1. bare TiN(100), reaction C5H9O2* → C4H9* + CO2 at a full inhibitor layer of pivalic acid (bound by tBuCOOH → C5H9O2* + ½ H2; 3.9 per nm²), 1.78 nm² cell: r2SCAN+rVV10 (remark: this method missed its lab check on layers' densities and losses; from a constrained structure, not a true saddle; its electronic state is in doubt; the path was followed in a higher electronic state; the saddle may be that of another motion) ΔE‡ 3.34 eV
2. amorphous HfO$_2$ surface with an OH density of 6.7 nm⁻², reaction C2H6ClOSi* + H* → C2H7ClOSi at a full inhibitor layer of dichlorodimethylsilane (bound by SiMe2Cl2 + H* → SiC2H6Cl* + HCl; 3.3 per nm²), A = 1.19 nm² per cell: optB88-vdW//r2SCAN+rVV10 (remark: r2SCAN+rVV10 missed its lab check on layers' densities and losses; one patch of a glass that a learned potential made; the saddle may be that of another motion) ΔE‡ 0.58 eV, maximum activation energy from any minimum along the reaction path 0.77 eV